Calculated properties

AgFeO2 (C2/c) by DFT-PBEsol -> minimum distance between any two atoms 1.891 angstrom
TiVO4 (C2/m) by DFT-HSE06 -> minimum distance between any two atoms 1.648 angstrom
TaNb₃Ti₂C₆ (C2/m) by DFT-r2SCAN -> minimum distance between any two atoms 2.162 angstrom
Ga5NPAs3 (Cm) by DFT-HSE06 -> minimum distance between any two atoms 1.972 angstrom
Rb₂Cu₂ZrS₄ (C2/m) by DFT-r2SCAN -> minimum distance between any two atoms 2.301 angstrom
Ti₆C₅O (C2/m) by DFT-r2SCAN -> minimum distance between any two atoms 2.105 angstrom
Pb2Sn2HgS5 (Cm) by DFT-HSE06 -> minimum distance between any two atoms 2.363 angstrom
MgCN2 (I-42d), (110) surface, 15.8 Å film by DFT-HSE06 -> minimum distance between any two atoms 1.186 angstrom